Calculated properties

compound  system  method  remark  result
α-cristobalite SiO2(101) with 4.9 single silanols per nm²  band of the Hf-O stretch of OH bonded to Hf (mixed with the bend of OH bonded to Hf; the 3rd highest in wavenumber of 3 such; 2 modes per cell) at the reacting site before the step Hf-O-H* + InMe3 → Hf-O-InMe2* + CH4 (earlier: HfCl4 binds at O-H and loses Cl as HCl, then H2O replaces the grafted group's Cl with OH, releasing HCl (three times)), 1.6 nm² cell  r²SCAN+rVV10  -  bond length averaged over the stretching bonds 2.016 Å; Cartesian spring constant between the bonded atoms along the internuclear axis 15.1 eV/Å²; contribution of the assigned motion to the band 61 %
reactant complex of the gas-phase ligand exchange Cu(P(CH3)3)(acac) + Si2H6 → CuH(P(CH3)3) + CH3C(O)CHC(CH3)OSiH2SiH3  singlet; acac: acetylacetonate  PW6B95-D3(BJ)//ωB97X-D3(BJ)  not checked against measurements  enthalpy relative to the separated reactants at 298 K -32.8 kJ/mol
F/NH-terminated β-Si₃N₄(0001) (6.0 F/nm², 6.0 NH/nm²)  etch step H(g) → H (on the site's own Si), with the surface's N-Si parted (the first reaction of H• near the Si-N back bond (to *NH) of (*N)2(*NH)SiF), 1.50 nm² supercell  r²SCAN+rVV10  -  ΔZPE for reactant adsorption 0.05 eV; ZPE correction to the reaction energy (separated reactants → product) 0.20 eV
hydroxylated α-Al2O3(0001), with 15.3 bridging OH per nm²  reaction O-H* + Mn(iPr-amd)2 → O-Mn(iPr-amd)* + HiPr-amd (first ligand exchange; iPr-amd = N,N'-diisopropylacetamidinato), 1.37 nm² cell  ωB97M-V//r²SCAN+rVV10  not checked against measurements  energy change on going from the separated reactants to the separated products -0.41 eV; best-site reaction energy including product desorption, from separated reactants to separated products (best of the sites found) -0.95 eV; reaction energy from separated reactants to adsorbed products, before desorption -1.43 eV; product desorption energy 1.02 eV
transition state of the gas-phase protolysis Ru(acac)2(CO)2 + N2H4 → Ru(NH2NH)(acac)(CO)2 + Hacac  singlet path; Hacac: acetylacetone (enol), acac: acetylacetonate  ωB97X-D3(BJ)  -  breaking ruthenium–oxygen bond distance 2.08 Å; MBO(Ru–O) for the breaking bond 0.37; breaking hydrogen–nitrogen bond distance 2.43 Å; MBO(H–N) for the breaking bond 0.03; length of the forming Ru–N bond 2.05 Å; Mayer bond order of the developing ruthenium–nitrogen bond 0.78
Cl_O in amorphous In-Ga-Zn-O (In:Ga:Zn = 1:1:2)  avg. over sites  r2SCAN meta-GGA  a learned potential made the glass; not checked against measurements; the sites that gave a value needn't be typical  Fermi level, counted upwards from the conduction band minimum, at which the ion takes two electrons and parts into a neutral O vacancy and a distant ion (charge +1) 0.56 eV
amorphous indium gallium zinc oxide with an atomic ratio of In:Ga:Zn = 3:1:1  Ga atom (bonded to 4 O; 3.92 Å from the defect) at an O vacancy (charge +2; the missing O was bonded to 4 In; nearest metals In at 2.2 Å, In at 2.5 Å, In at 2.6 Å, In at 2.7 Å and In at 3.1 Å)  r2SCAN meta-GGA  such values missed their lab check; a learned potential made the glass  ⁷¹Ga quadrupole coupling C_Q (eQV_zz/h) -12.2 MHz; asymmetry parameter η of the electric field gradient tensor 0.12
amorphous In-Ga oxide (In:Ga = 2:1)  Ga atom (bonded to 5 O; 3.35 Å from the defect) at interstitial H (charge -1; as H on metal; nearest metals In at 1.8 Å, In at 2.0 Å, Ga at 2.4 Å, Ga at 3.3 Å and Ga at 3.6 Å)  HSE06 on r²SCAN geometries  such values missed their lab check; a learned potential made the glass; usually not the lowest form at this charge  ⁷¹Ga quadrupole coupling C_Q (eQV_zz/h) 18.0 MHz
reconstructed bare monoclinic HfO₂(001) with 2.8 nm⁻² of O sites then each taken by 2 Cl  recoil ejection of HfCl from the surface, outward-normal kick to the whole HfCl group incl. shared ligands, 4 Hf-O, 1 Hf-Cl and 1 Cl-Hf bonds to the surface, Hf 3.39 Å below the highest atom, 1.06 nm² cell, 0 K, one trajectory, 17.78 eV recoil, departing fragment = kicked atoms plus ligands that stayed on them, minus any that broke away  r²SCAN molecular dynamics  may be off, as the trajectory didn't conserve energy well  restoring force on the departing fragment at 14.46 fs 7.22 eV/Å; restoring force on the departing fragment at 27.07 fs 7.53 eV/Å; restoring force on the departing fragment at 44.39 fs 5.33 eV/Å; restoring force on the departing fragment at 65.39 fs 3.55 eV/Å; restoring force on the departing fragment at 86.39 fs 3.21 eV/Å; restoring force on the departing fragment at 112.9 fs 2.08 eV/Å
clean Si₀.₅Ge₀.₅(100)-p(2×2) with buckled dimers  etch step (*Ge)2(*SiCl)GeCl → the surface without it + GeCl2(g) (GeCl2 leaving, with its neighbour's Cl; once the site has reacted with 1 Cl2), 1.22 nm² supercell  RPBE//r²SCAN+rVV10  r2SCAN+rVV10 missed its lab check on barriers; for the first to leave a perfect terrace; one random arrangement of the alloy; the products lie above the transition state; the saddle covers only part of the step; the saddle may be that of another motion  energy barrier 2.43 eV; overall E_a (max. rise from any state to a later one, incl. desorption) 3.28 eV
clean GaAs(001) beta2(2x4)  neutral Mg atom on Ga's site, surface cell area 2.55 nm²  r²SCAN+rVV10  a carrier lies partly on the slab's underside  mean length of the Mg atom's bonds to the host (in the second atomic layer (a fourfold site)) 2.65 Å; mean length of the Mg atom's bonds to the host (in the second atomic layer (a threefold site)) 2.55 Å; mean length of the Mg atom's bonds to the host in the fourth atomic layer 2.60 Å; mean bond length ⟨d(Mg–host)⟩ for Mg at a site in the 6th atomic layer 2.55 Å
4H-silicon carbide  Cl_C-As_Si, ground-state configuration in each charge state  HSE06 hybrid DFT  not checked against measurements  relaxation volume for q = +2, E_F at the VBM 14.7 Å3; ΔV_rel (q = +2, E_F = E_C) 15.5 Å3; change in formation energy per unit tensile biaxial strain in the (001) plane for charge state +2 with the Fermi level at the valence band maximum -467 meV/%; rate of change of the formation energy with uniaxial-stress tensile strain along [100], q = +2, Fermi energy at the valence band edge, lowest value over orientations -194 meV/%; maximum strain derivative of the defect formation energy over orientations, uniaxial tension along [100], charge state +2, Fermi level at the VBM -165 meV/%